Task: estimate the optB86b-vdW result for 1L-WS₂ on polar 1L α-In₂Se₃ (√7×√7 on 2×2 cells, rotated by 19°, the polar layer strained to fit, the polar layer's dipole away from WS2, which lies on its sixfold side) (remark: not checked against measurements).
Answer: Ev of WS₂ (vacuum level below the polar layer set to zero) -4.975 eV, E_CBM(WS₂) − E_CBM(polar layer) 1.622 eV and WS₂ CB edge vs. vacuum below the polar layer -3.084 eV